Calculated properties

| formula | space group | method | remark | result |
|---|---|---|---|---|
| AlLiNa2P2 | Cmce, orthorhombic | DFT-r2SCAN | - | elastic constant C44 26.3 GPa; elastic constant C55 48.2 GPa; elastic constant C66 25.7 GPa |
| Pt5Sn2Y | Immm, orthorhombic | DFT-r2SCAN | - | elastic constant C44 44.2 GPa; elastic constant C55 39.9 GPa; elastic constant C66 64.9 GPa |
| Ba2Lu2O5 | Ima2, orthorhombic | DFT-r2SCAN | - | elastic constant C44 51.4 GPa; elastic constant C55 47.0 GPa; elastic constant C66 49.2 GPa |
| NbPt7 | C2/m, monoclinic | DFT-r2SCAN | - | elastic constant C44 123 GPa; elastic constant C55 75.9 GPa; elastic constant C66 132 GPa; elastic constant C15 -8.4 GPa; elastic constant C25 -1.2 GPa; elastic constant C35 19.4 GPa |
| C16H20Co3N14O12 | P-1, triclinic | r2SCAN+rVV10 | - | elastic constant C24 -2.5 GPa; elastic constant C25 1.5 GPa; elastic constant C26 10.1 GPa; elastic constant C34 -2.1 GPa; elastic constant C35 -6.9 GPa; elastic constant C36 -1.6 GPa |
| C9H11NO6S | P-1, triclinic | r2SCAN+rVV10 | - | elastic constant C24 -3.5 GPa; elastic constant C25 3.8 GPa; elastic constant C26 -2.9 GPa; elastic constant C34 7.6 GPa; elastic constant C35 7.4 GPa; elastic constant C36 -1.4 GPa |
| antimony sulfoiodide | Pnma, orthorhombic | r2SCAN+rVV10 | elastically unstable | elastic constant C44 -1.1 GPa; elastic constant C55 -0.6 GPa; elastic constant C66 11.8 GPa |
| Ni4RuSc5 | P4/mmm, tetragonal | DFT-r2SCAN | - | elastic constant C11 203 GPa; elastic constant C12 78.8 GPa; elastic constant C13 89.4 GPa; elastic constant C33 178 GPa; elastic constant C44 52.6 GPa; elastic constant C66 50.6 GPa |
| Cr2O5Ti | C2/c, monoclinic | r2SCAN+U | - | elastic constant C46 0.9 GPa |
| Ca2Cu2Al | Immm | DFT-r2SCAN | - | elastic constant C44 29.2 GPa; elastic constant C55 21.3 GPa; elastic constant C66 50.4 GPa |
| Ag2In4La3 | C2/m, monoclinic | DFT-r2SCAN | - | elastic constant C44 40.3 GPa; elastic constant C55 28.7 GPa; elastic constant C66 37.5 GPa; elastic constant C15 -12.7 GPa; elastic constant C25 -1.1 GPa; elastic constant C35 -11.0 GPa |
| Ni(NH3)2C2O4 | C2/c, monoclinic | r2SCAN+U+rVV10 | - | elastic constant C44 13.7 GPa; elastic constant C55 12.7 GPa; elastic constant C66 6.7 GPa; elastic constant C15 6.4 GPa; elastic constant C25 -9.6 GPa; elastic constant C35 -4.8 GPa |
| F6Ge2Sr | C2/c, monoclinic | DFT-r2SCAN | - | elastic constant C11 38.6 GPa; elastic constant C12 26.9 GPa; elastic constant C13 6.1 GPa; elastic constant C22 36.7 GPa; elastic constant C23 6.4 GPa; elastic constant C33 22.0 GPa |
| LaCuAl2Si | I4mm | DFT-r2SCAN | - | elastic constant C11 159 GPa; elastic constant C12 56.1 GPa; elastic constant C13 64.8 GPa; elastic constant C33 159 GPa; elastic constant C44 79.9 GPa; elastic constant C66 60.9 GPa |
| AuBi2F12 | P-1, triclinic | r2SCAN+rVV10 | - | elastic constant C44 12.6 GPa; elastic constant C55 15.7 GPa; elastic constant C66 4.4 GPa; elastic constant C14 -2.6 GPa; elastic constant C15 -3.0 GPa; elastic constant C16 -1.3 GPa |
| LaMg9Sr2 | R-3m, rhombohedral | DFT-r2SCAN | - | elastic constant C11 53.4 GPa; elastic constant C12 23.5 GPa; elastic constant C13 19.5 GPa; elastic constant C33 61.2 GPa; elastic constant C44 20.5 GPa; elastic constant C14 2.6 GPa |